Computed values

MACE-MPA-0 (machine-learned potential) gives Sn2GeC (P-4m2) a mixing enthalpy with respect to F-43m SnC and F-43m SnGe of 122.8 meV atom⁻¹.